Calculated properties

| compound | case | method | remark | ¹⁷O quadrupolar coupling constant C_Q [MHz] |
|---|---|---|---|---|
| amorphous InGaZnO4 (cooled at 3 K/ps) | O atom (bonded to 2 In and 1 Ga; 3.74 Å from the defect) at interstitial H (charge +1; as a hydroxyl; nearest metals In at 2.3 Å, Zn at 2.4 Å, Zn at 2.4 Å, Ga at 2.7 Å and In at 2.8 Å) | LAK on r2SCAN geometries | such values missed their lab check; a learned potential made the glass; includes a lasting rearrangement of the glass | 3.61 |